fcc niobium dihydride by PBEsol → density of states within about 0.4 eV of the Fermi level 0.337 states/eV per atom, shear modulus (Hill average) 83.24 GPa, Young's modulus (Hill average) 218.3 GPa, elastic constant C11 288.0 GPa, elastic constant C12 145.1 GPa, elastic constant C44 92.16 GPa